According to optB88-vdW//rev-vdW-DF2, the CH3NH2* → CH2NH2* + H* step on the Ni-terminated δ-Ni2Si(100) slab (axes b < a < c) (remark: the same calculation in rev-vdW-DF2 missed its lab check) has an ETS − EIS, with the adsorbed reactant as initial state of 1.14 eV and an ETS relative to the gas-phase reactant of -0.30 eV.
At the RPBE//rev-vdW-DF2 level, the reaction Ru(EtCp)* + H* → Ru* + EtCpH* on Ru(10-15) (EtCpH: 1-ethylcyclopentadiene) (remark: this method puts whole depositions too far uphill) shows a surface reaction energy ΔE, each adsorbate in its own cell of 0.68 eV.
According to ωB97X-D3(BJ), the gas-phase reaction Hf(CH3O)3Cp + SiF(OH)(OSiH3)2 → Hf(OSiF(OSiH3)2)(CH3O)2Cp + CH3OH (second reactant: a molecular model of a silanol beside a fluoride; surface modeled: silica) has a length of the first reactant's hafnium–oxygen bond undergoing reaction of 1.94 Å, a Hf–O Mayer bond order in the first reactant (reacting bond) of 1.02, a Hirshfeld partial charge on the Hf atom of the first reactant of 0.73 e, a H–O interatomic distance for the bond undergoing reaction in the second reactant of 0.96 Å and a Mayer's bond order for the reacting hydrogen-oxygen bond in the second-listed reactant of 0.93.
At the PBE0-D3(BJ)//ωB97X-D3(BJ) level, the gas-phase dissociative electron attachment e⁻ + GeH3Ph → GeH3 + Ph⁻ (remark: not checked against measurements) shows a reaction threshold energy from thermochemistry at 0 K of 2.70 eV.
According to r²SCAN, the 24 In atoms in amorphous InGaZnO4 (cooled at 3 K/ps) (defect-free, quenched sample 8) (remark: not checked against measurements; a learned potential made the glass) has a mean initial-state ΔEB(In 1s) for the 9 sites with In–O coordination number 5 (zero at the mean of all In sites) of 0.07 eV and a mean initial-state ΔEB(In 1s) for the 15 sites with In–O coordination number 6 (zero at the mean of all In sites) of -0.04 eV.
According to r2SCAN+rVV10, a neutral Ga atom on Si's site in adsorbate-free 2×1-reconstructed Si(001) surface in a 4-dimer simulation cell (1.18 nm² cell) (remark: this method missed its lab check; may include the trapping of the dopant's carrier) has a segregation energy from layer 9 to layer 6, negative if favorable of -0.02 eV.
According to r2SCAN with HSE06 band edges, interstitial As in α-Al2O3 [R-3c] (remark: a lower state may be missing; the guest may have taken a host atom's site; a further charge may be stable) has a q_max (stable charge states) of 5 e and a lowest charge state that is stable of -3 e.
At the r2SCAN+rVV10 level, the reaction Si-CH3 + NH3 → Si-NH2 + CH4 of one molecule with one Si-CH3 bond in methylated silica glass (SiCOH) with equal numbers of methyl groups and Si atoms (simulation cell Si22C22O33H66) (at one 1.83 Å bond picked as typical, with the attacked Si bonded to 3 O and 1 C, and the leaving C to 3 H and 1 Si at angles of 110°, 111° and 111° to the bond) (remark: this method missed its lab check on reaction energies; the glass is a bond-switching model; the molecule splits at another bond first) shows a Gibbs free energy of reaction at 25 °C with the byproduct released to the gas phase and each gas at 1 bar of -0.69 eV, a Gibbs free energy of reaction at 400 °C with the byproduct released to the gas phase and each gas at 1 bar of -0.66 eV and a Gibbs free energy of reaction at 900 °C with the byproduct released to the gas phase and each gas at 1 bar of -0.62 eV.
At the RPBE//r2SCAN+rVV10 level, the reaction H2(g) + Cl* → H* + HCl(g) (exchange with a surface group; the molecule's H atom bonds to the surface group's Cl atom, and the rest of the molecule stays on the surface) at a surface Al atom on H-terminated AlN(0001) apart from the reaction site (H on three top atoms in four, a neighbouring Al bears H, 1.00 nm² cell) (remark: not checked against measurements) shows a ΔE_rxn from the separated reactants to the separated products of 1.28 eV.
According to ωB97X-D3(BJ), the gas-phase oxidative addition Ru(CH3)Cp(CO) + SiH4 → RuH(SiH3)(CH3)Cp(CO) (remark: the bond is only partly broken in the product) has a molar reaction entropy ΔrS at T = 298 K and p = 1 bar of -162.4 J/(mol K) and a ZPE contribution to the enthalpy of reaction of 16.3 kJ mol⁻¹.
According to r2SCAN (VASP), Sb on As's site at the extrinsic stacking fault on (111) in GaAs [F-43m] (charge 0, relative to its site in the bulk) (remark: not checked against measurements) has an E_seg (cubic stacking, 1.2 Å from the fault midplane toward the cation face) of -0.008 eV, a segregation energy E_seg (negative if favourable) in locally hexagonal stacking, 2.0 Å from the fault centre on the anion-face side of -0.019 eV, an E_seg (hexagonal stacking, 4.5 Å from the fault midplane toward the cation face) of -0.018 eV, a relative defect energy ΔE at a cubic (k) site 5.3 Å from the fault mid-plane towards the anion-polar face of -0.008 eV and a relative defect energy ΔE at a cubic (k) site 8.6 Å from the fault mid-plane towards the anion-polar face of 0.000 eV.
At the HSE06 ΔSCF on r2SCAN geometries level, Al on Si's site next to C on O's site in α-quartz SiO2 [P3221] (charge +3, atom: Al with 4 O at 1.67 to 1.94 Å and 1 Si at 2.63 Å, part of the defect) (remark: such values missed their lab check, which had only other elements) shows a ΔEB(Al 2p) relative to Al_Si (q = -1) of 5.41 eV.
At the PBE0-D3(BJ) level, gaseous W(OiPr)5 shows a r_min(W–O), centre to ligand of 1.851 Å, a longest W–O coordination distance at the W center of 1.940 Å, an IAO atomic charge at the W center of 1.81 e and a Bader charge of the central W atom of 2.79 e.
According to HSE06 on r2SCAN geometries, Al interstitial in a-Ta2O5 (Fermi level at mid-gap) (remark: not checked against measurements; a learned potential made the glass) has a charge state with the lowest formation energy of 3 e.
According to r2SCAN+rVV10, the etch step *HfF4 + *O + HF(g) + H2O(g) → *HfF4-F + *O-H + H2O(g) (HF splitting its H-F bond over HfF4 and O, with H2O as the proton's relay) on am-HfO2 with 6.7 F per nm² of surface (at a site where one Hf atom starts bonded to O at 1.96, O at 2.03, O at 2.03, F at 2.16, F at 2.18, F at 2.25, F at 2.43 Å, 1.19 nm² cell) (remark: not checked against measurements; a barrierless path may exist; a higher saddle may lie on the way; one patch of a glass that a learned potential made; one site of one small amorphous model; the saddle covers only a later part of the step; the surface is metastable, as it has a lower form) has an intrinsic activation energy (relative to the adsorbed reactant) of 0.29 eV and a ΔETS (relative to the separated reactants) of -1.80 eV.
According to r2SCAN-D4//ωB97X-D3(BJ), I atom loss from gaseous SnFI3 to form SnFI2 (remark: not checked against measurements) has a bond dissociation energy at 0 K of 2.23 eV.
According to HSE06-D3(BJ)//r2SCAN+rVV10, the etch step (*Si)2(*SiH)SiF + H2O2(g) → (*Si)2SiF(OH) + *SiH(OH) (H2O2 breaking the Si-Si dimer bond) on Si(100)-(2×1), with one H on each dimer atom (1.18 nm² cell) (remark: not checked against measurements) has an energy of adsorption before the reaction step (negative if bound) of -0.27 eV and a best-site reaction energy, ΔEr, with the separated reactants as the zero of energy of -5.42 eV.
According to optB88-vdW//rev-vdW-DF2, the reaction RuH2(PF3)* → RuH(PF3)* + H* on Ru/Si-terminated CsCl-type RuSi(110) (remark: the same calculation in rev-vdW-DF2 missed its lab check) has an ETS − EIS, with the adsorbed reactant as initial state of 0.52 eV.
At the B2GP-PLYP-D3(BJ)//ωB97X-D3(BJ) level, gaseous FeCpH(CO)2 (name: dicarbonyl(cyclopentadienyl)hydridoiron) (remark: not checked against measurements) shows a vertical ionisation energy (VIE) of 8.32 eV and an adiabatic ionization potential of 8.08 eV.
According to ωB97M-V//ωB97X-D3(BJ), the gas-phase dissociative ionization e⁻ + HiPr-amd → CH3CHNHC(CH3)NCH(CH3)2⁺ + CH3 + 2 e⁻ (parent molecule: N,N'-diisopropylacetamidine) has a reaction threshold energy from thermochemistry at 0 K of 8.96 eV.
According to DD-r2SCAN, a Hf atom occupying a Si lattice site (Hf_Si) in β-Si3N4 (in its lowest form at each charge) (remark: not checked against measurements) has a lowest eigenvalue of the elastic dipole tensor in charge state 0 (positive for lattice expansion) of 14.4 eV, a median of the three elastic dipole tensor eigenvalues for the defect with charge 0 (positive when the crystal tends to expand) of 21.9 eV and a largest principal value of the elastic dipole tensor in charge state 0 (positive for lattice expansion) of 25.3 eV.
According to B3LYP-D4/C-PCM with no outer waters, [In(C2H7NO)(H2O)4]³⁺ dissolved in water (octahedral, singlet, ligand bound by 1 alcohol OH and 1 amine N, protonated at coordinated alcohol O; ligand, in any protonation state: ethanolamine) has a highest harmonic frequency of 3794 cm^-1.
According to CCSD(T)//ωB97X-D3(BJ), the gas-phase DEA channel Zr(OH) + e⁻ → Zr⁻ + OH (remark: not checked against measurements; an atom's spin-orbit lowering may be too small) has a reaction threshold energy from thermochemistry at 0 K of 4.98 eV.
According to HSE06-D3(BJ)//r2SCAN+rVV10, the reaction Sr* + 2 F* + 2 H(Me2amd)(g) → Sr vacancy + Sr(Me2amd)2(g) + 2 HF(g) (Me2amd = N,N'-dimethylacetamidinate) at a top Sr atom (originally bonded to 7 F) on (111) SrF2 (1.29 nm² cell) (remark: r2SCAN+rVV10 missed its lab check on which materials etch) has an overall ΔE per removed atom of 7.38 eV.